Calculated properties

HSE06+D3(BJ) predicts that V_O near the a-HfO$_{2}$/1L-WS$_{2}$ interface (4-coordinated site (all Hf) in amorphous HfO$_{2}$, 3.0 Å away from interface 2) (remark: one site in one model; one charge is only metastable; this method missed its lab check) has a defect level (+1/0) above the valence band edge of monolayer WS$_{2}$ of 2.37 eV, a trap depth ε(+1/0) below the monolayer WS$_{2}$ CBM of -0.30 eV, a +1/0 trap level above the valence band edge of amorphous HfO$_{2}$ of 3.69 eV and a depth of the (+1/0) defect level below the conduction band edge of amorphous HfO$_{2}$ of 1.86 eV.
TASK predicts that a-ZrO$_{2}$/a-SiO$_{2}$ interface with a nearby oxygen vacancy (d = 0.6 Å from interface 2 into a-ZrO$_{2}$, first shell 1 Si / 2 Zr) (remark: one site in one model; shallow levels aren't counted; the defect moves or rebonds away from this site; includes a wider rearrangement of the stack; a lower structure may be missing) has an energetically favored charge state with the Fermi level at the top of the valence band of amorphous ZrO$_{2}$ of 2 e and a q(E$_{F}$ = E$_{CBM}$), a-ZrO$_{2}$ of -2 e.
BEEF-vdW on rescaled rev-vdW-DF2 geometries predicts that a layer of atomic N on the Pt(111) surface (10.6 N atoms/nm²) (remark: the same calculation in rev-vdW-DF2 missed its lab check on pure metals; metastable, as a structure with two adatoms bonded lies lower) has a layer adsorption energy per N atom, referenced to NH$_{3}$(g) minus 3/2 H$_{2}$(g), exothermic negative of 2.06 eV.
r²SCAN gives the aluminum-calcium pair ($\mathrm{Al_{Y}}$–$\mathrm{Ca_{Y}}$) in cubic Y$_{2}$O$_{3}$ (#206) (charge -1, on the Y site with 6 O at 2.25 to 2.33 Å, atom: O with 1 Al at 1.85 Å, 2 Y at 2.38 to 2.40 Å and 1 Ca at 2.57 Å, 1.8 Å from the defect) an O Bader charge q (ground state) of -1.58 e and a change in O Bader charge relative to the perfect crystal of -0.11 e.
r²SCAN gives a Zn atom (bonded to 4 O; 2.88 Å from the defect) at an O vacancy (charge +2; the missing O was bonded to 2 In and 1 Zn; nearest metals In at 2.2 Å, In at 2.3 Å, Zn at 2.5 Å, Zn at 2.9 Å and Ga at 3.5 Å) in amorphous oxide with a metal composition of In:Ga:Zn = 2:1:2 (remark: not checked against measurements; a learned potential made the glass; without the cell's charged background, about 0.2 eV higher per unit of positive charge; with the core hole its sign may differ) an initial-state zinc 1s core-electron binding energy minus its mean value in the film without defects of 0.27 eV and an initial-state zinc 1s core-electron binding energy minus that of the same atom without the defect of 0.28 eV.
TASK predicts that interstitial O near SiO$_{2}$ on Si-strained Si$_{0.75}$Ge$_{0.25}$(110) (1.8 Å into the Si$_{0.75}$Ge$_{0.25}$ from interface 1, 2 Si neighbours at charge 0, 2 Si at charge -2) (remark: one site in one model; one charge is only metastable; the same calculation in HSE06 missed its lab check) has a (0/-1) charge transition level above the VBM of Si$_{0.75}$Ge$_{0.25}$ of 2.48 eV, a (0/-2) charge transition level above the VBM of Si$_{0.75}$Ge$_{0.25}$ of 1.83 eV and a (-1/-2) charge transition level above the VBM of Si$_{0.75}$Ge$_{0.25}$ of 1.19 eV.
HSE06-D3(BJ)//r2SCAN+rVV10 gives the reaction Al* + 3 F* + CH3SH(g) → Al vacancy + AlF2(SCH3)(g) + HF(g) at a top Al atom (originally bonded to 6 F) on α-AlF$_{3}$(01$\bar{1}$2) at its sixfold-coordinated site (surface unit cell of 1.92 nm²) (remark: r2SCAN+rVV10 missed its lab check on which materials etch) an overall reaction energy per removed atom of 5.93 eV.
r²SCAN gives a threefold-coordinated Si with two O and one Si neighbours and an unpaired dangling bond, near the SiO$_{2}$/Si(111) interface (1.4 Å into the amorphous SiO2 from interface 1, total charge +1, reaction: Si-H + H in a bond of the channel → bare Si + H2) (remark: one path at one site in one model; the same calculation in HSE06 missed its lab check) a reverse barrier of 0.99 eV.
r2SCAN on HSE06 geometries gives the lanthanum-sulfur pair ($\mathrm{La_{Hf}}$–$\mathrm{S_{O}}$) in monoclinic HfO$_{2}$ (#14) (charge 0, spin 1/2, on the O site with 3 Hf at a mean 2.08 Å, about C1 symmetry, nucleus: O with 3 Hf at 2.09 to 2.23 Å and 1 La at 2.42 Å, 3.01 Å from the atom with the most spin) (remark: this charge is never the stable one) a ¹⁷O quadrupole coupling constant of 0.88 MHz and a net spin within the atom's Voronoi cell of 0.028 electrons.
HSE predicts that a single oxygen vacancy with an added NH unit near the amorphous HfO$_{2}$/amorphous Al$_{2}$O$_{3}$ heterointerface (d$_{int}$ = 0.1 Å (in a-Al$_{2}$O$_{3}$, from interface #1)) (remark: one site in one model; the passivant doesn't stay bonded at the defect; this method missed its lab check) has a 14N isotropic hyperfine interaction at the main spin-bearing atom, charge state +5 of 44.8 MHz.
rev-vdW-DF2//r2SCAN+rVV10 gives CF$_{2}$ on Si(111) whose top Si atoms each carry one OH (non-dissociative adsorption, θ = 0.87 nm⁻²) (remark: not checked against measurements; an idealized termination; at best metastable, as a reacted form is lower in r2SCAN+rVV10) an adsorption energy, negative when adsorption is favourable of -0.41 eV.
RPBE gives GaPtSc (#62) (remark: not checked against measurements) a ballistic conductance per unit area across the (111) plane of 0.561 ×10¹⁵ S/m² and an average Sharvin conductance per unit area over all plane orientations of 0.537 ×10¹⁵ S/m².
r²SCAN gives a hydroxyl's H at interstitial H (charge -1; with two electrons trapped on metals) in amorphous GaZnO_x (Ga/Zn = 1/2) (remark: such values missed their lab check, which had only other elements; a learned potential made the glass; some sites may ionize in a larger cell; some sites aren't minima in HSE06; most sites include a lasting rearrangement of the glass; most sites are probably less stable than at charge +1) a ²H quadrupole coupling e²qQ/h (C_Q), average magnitude over the 10 sites with the H-bearing O bonded to 1 Ga and 2 Zn of 0.218 MHz, a magnitude of the ²H quadrupole coupling constant C_Q (e²qQ/h), mean of 6 sites whose O bonds to 2 Zn of 0.272 MHz and a magnitude of the ²H quadrupole coupling constant C_Q (e²qQ/h), mean of 8 sites whose O bonds to 3 Zn of 0.240 MHz.
transition-state theory on r2SCAN+rVV10 gives the reaction Cl* + H* → HCl(g) (recombinative desorption) at an adatom and the nearest rest atom (Ge-Cl and Sn-H) on otherwise clean adatom-reconstructed Ge(111)-2×2 surface (surface cell area 1.66 nm²) (remark: this method missed its lab check on barriers) a log10 of the rate constant in s⁻¹ at 300 °C of 4.3, a log10 of the rate constant in s⁻¹ at 400 °C of 5.6 and a log10 of the rate constant in s⁻¹ at 500 °C of 6.6.
r²SCAN predicts that an extra Co atom in amorphous Al2SiO5 (charge 0, mean over cells' lowest sites) (remark: this method missed its lab check; a learned potential made the glass) has a shortest Co–X distance (X = any atom) of 1.88 Å.
HSE06-D3(BJ)//r2SCAN+rVV10 predicts that the ligand transfer F* + TiBr4 → Br* + TiFBr3, which hands Br to a top Li atom (originally bonded to 5 F) on LiF(100) (1.18 nm² cell) (remark: r2SCAN+rVV10 missed its lab check on barriers; a lower path may exist; the products lie above the transition state; the saddle covers only part of the step) has an activation energy from the initial state of 0.12 eV, an energy of the TS referenced to the separated reactants of -0.72 eV and an overall activation energy with desorption included, taken as the largest climb from any state to a later one of 0.90 eV.
r2SCAN+rVV10 gives the etch step CF4(g) → CF3 (on 1 O and 1 Ti) + F (on 1 Ti), with the surface's Ti-O parted (CF4 breaking its C-F bond) on clean anatase TiO$_{2}$(001) (surface unit cell of 1.28 nm²) (remark: the saddle covers only a later part of the step; the surface is metastable, as it has a lower form) a Bader charge of the reacting Ti atom at the transition state of 2.33 e, a Bader charge of the reacting O atom at the transition state of -0.93 e, a Bader charge of the reacting C atom at the transition state of 2.52 e and a Bader charge of the reacting F atom at the transition state of -0.64 e.
rev-vdW-DF2 gives an ordered monolayer of the amine C4H11N (R-NH2 → RNH2*, R = butyl) on clean Ni(111) single-crystal surface (coverage 5.5 molecules nm⁻², 2 per surface cell) (remark: this kind of calculation missed its lab check; such tilts were far too large) a tail tilt ⟨θ⟩ from the surface normal of 20.5 °.
PBE0-D3(BJ) on a saddle from the learned potential OrbMol-v2 gives Br + Sn(CH$_{3}$)$_{4}$ → HBr + Sn(CH$_{2}$)(CH$_{3}$)$_{3}$ (abstraction, gas phase) (remark: not checked against measurements; DFT didn't confirm this saddle) a ΔE$_{el}$(TS) vs. isolated reactants for the S = 1/2 path of 21.6 kJ mol⁻¹.
ωB97M-V//r2SCAN+rVV10 predicts that EtSH adsorbed on GaAs(100)-(2×2), ending in As-S pairs (non-dissociative adsorption, θ = 0.78 nm⁻²) (remark: not checked against measurements) has an adsorption energy, negative when adsorption is favourable of -0.58 eV.
rev-vdW-DF2 predicts that the band of the antisymmetric N-C stretch of CH3 bonded to N (2 modes per cell) at the reacting site before the step N-Hf(NH2)(NMe2)2* + NH3 → N-Hf(NH2)2(NMe2)* + HNMe2 (earlier: Hf(NMe2)4 binds at N-H and loses NMe2 as HNMe2, then NH3 replaces the grafted group's NMe2 with NH2, releasing HNMe2) on NH$_{2}$/NH-terminated β-Si$_{3}$N$_{4}$(0001) (6.0 NH$_{2}$ nm⁻², 6.0 NH nm⁻²) (1.5 nm² supercell) has a d$_{avg}$ of the bonds involved in the stretching mode of 1.451 Å.
harmonic transition-state theory on r2SCAN+rVV10//rev-vdW-DF2 predicts that MoO$_{2}$I$_{2}$* dissociation to MoO$_{2}$I* + I* on I/Mo(110) with an initial coverage of 5.3 I atoms/nm² (1.12 nm² surface supercell) (remark: the same calculation in rev-vdW-DF2 missed its lab check on clean surfaces' barriers; the layer rearranges into a higher form than its reference, and a lower one may exist; no saddle, and the path may rise further; may be too fast, as any rise to the separated fragments isn't counted) has a 200 °C forward rate constant, log10(k/s⁻¹) of 5.7, a 300 °C forward rate constant, log10(k/s⁻¹) of 6.9, a 400 °C forward rate constant, log10(k/s⁻¹) of 7.7 and a log10 of the unblocked reaction probability per gas-surface encounter at 300 °C (no blocking by the layer) of 0.0.
r²SCAN predicts that a Zn atom (bonded to 4 O; 3.35 Å from the defect) at an O vacancy holding one H (charge -1; as H on metal; the missing O was bonded to 1 In, 1 Ga and 2 Zn; nearest metals Zn at 1.3 Å, Ga at 1.9 Å, Zn at 1.9 Å, In at 2.6 Å and Ga at 3.2 Å) in a-InGaZnO$_{4}$ cooled at a rate of 3 × 10¹² K/s (remark: not checked against measurements; a learned potential made the glass; it may ionize in a larger cell; metals trap two of the electrons, and in HSE06 such forms are almost never as stable as charge +1; without the cell's charged background, about 0.2 eV higher per unit of positive charge; with the core hole its sign may differ) has an initial-state zinc 1s core-electron binding energy minus its mean value in the film without defects of 0.11 eV and an initial-state zinc 1s core-electron binding energy minus that of the same atom without the defect of 0.06 eV.
DFT-LDA gives a PtSSe (S-Pt-Se from the bottom) on ZrS$_{2}$ bilayer sliding from AbC AcB to AbC BaC stacking (bottom-up stacking notation, uppercase anions, strained into a commensurate 1×1 cell) (remark: not checked against measurements) a maximum interlayer shear stress for sliding out of AbC AcB stacking of 421 MPa.
rev-vdW-DF2 predicts that the reaction SiH$_{2}$I$_{2}$* → SiH$_{2}$I* + I* on Ni-terminated δ-Ni$_{2}$Si(100) (axes b < a < c) precovered with 2.9 CH$_{2}$CHCH$_{2}$ per nm² (1.05 nm² surface supercell) (remark: not checked against measurements; the layer rearranges into a higher form than its reference, and a lower one may exist; it may split as it lands) has a ΔE$_{rxn}$ (species adsorbed separately) of -0.62 eV.
r2SCAN+rVV10 predicts that a slab model of the orthorhombic Pca21 ZrO$_{2}$ (011) surface (free-standing, 8 cation layers) (polarization axis c, -1.5% applied biaxial strain, adsorbate-free) (remark: this method missed its lab check; it may have no barrier to the lower form; only metastable) has a deviation of the cation interplanar spacing d_1,2 from its bulk value (planes indexed from the surface with positive polarization charge) of -1.8 %, a deviation of the cation interplanar spacing d_2,3 from its bulk value (planes indexed from the surface with positive polarization charge) of -1.5 %, a deviation of the cation interplanar spacing d_3,4 from its bulk value (planes indexed from the surface with positive polarization charge) of -0.5 %, a deviation of the cation interplanar spacing d_4,5 from its bulk value (planes indexed from the surface with positive polarization charge) of 4.2 %, a deviation of the cation interplanar spacing d_5,6 from its bulk value (planes indexed from the surface with positive polarization charge) of -4.4 % and a deviation of the cation interplanar spacing d_6,7 from its bulk value (planes indexed from the surface with positive polarization charge) of 9.7 %.
binary-encounter-Bethe (BEB) theory on G0W0 levels//ωB97X-D3(BJ) gives gaseous GaCl2(hfac) (name: dichloro(hexafluoroacetylacetonato)gallium) (remark: not checked against measurements) an electron impact energy at maximum σ$_{ion}$ of 98 eV.
optB88-vdW predicts that P (#64) (black-P-type (axes a < c < b), uniaxial tensile stress along [001]) has a tensile Cauchy stress σ at a strain of 30% of 7.24 GPa, a tensile Cauchy stress σ at a strain of 31.2% of 7.20 GPa and a tensile Cauchy stress σ at a strain of 32.5% of 6.98 GPa.
HSE06 on r2SCAN geometries predicts that an In atom (bonded to 5 O; 3.64 Å from the defect) at an O vacancy holding one H (charge -1; as H on metal; the missing O was bonded to 3 In; nearest metals In at 1.8 Å, In at 2.1 Å, In at 2.4 Å, In at 3.4 Å and In at 3.6 Å) in amorphous InZnO_x (In/Zn = 5/1) (remark: such values missed their lab check, which had only other elements; a learned potential made the glass; it may ionize in a larger cell; metals trap two of the electrons, and in HSE06 such forms are almost never as stable as charge +1; the sign means little, as η is near 1) has a ¹¹⁵In NQCC (C_Q) of -160 MHz.
r²SCAN predicts that an In atom (bonded to 5 O; 3.86 Å from the defect) at interstitial H (charge -1; as H on metal; nearest metals Zn at 1.7 Å, In at 1.9 Å, Zn at 2.5 Å, Ga at 2.9 Å and In at 3.2 Å) in amorphous In-Ga-Zn oxide (In:Ga:Zn = 5:1:3) (remark: such values missed their lab check, which had only other elements; a learned potential made the glass; usually not the lowest form at this charge) has a ¹¹⁵In NQCC (C_Q) of -274 MHz and a η$_{Q}$ of 0.40.
HSE predicts that interstitial hydrogen in amorphous indium aluminum oxide (In:Al = 2:1) (averaged over sites) (remark: a learned potential made the glass; not checked against measurements; in r2SCAN it would probably ionise first at some sites) has a lowest E$_{m}$ for one H jump from metal to metal, charge -1 of 0.83 eV.
r2SCAN+rVV10 predicts that the band of the O-H stretch of weakly hydrogen-bonded OH bonded to Si (one mode per cell) at the reacting site before the step O-H* + (O)2Hf(C5H5)(NMe2)* → (O)3Hf(C5H5)* + HNMe2 (earlier: HfCp(NMe2)3 binds at O-H and loses NMe2 as HNMe2, then the grafted group loses NMe2 as HNMe2 to another O-H) on a-SiO$_{2}$ with 4.1 surface OH sites per nm² (1.5 nm² supercell) (remark: not checked against measurements; one small patch, and a learned potential made the glass) has an I$_{IR}$ per cell (E ⊥ surface) of 0.2 km/mol.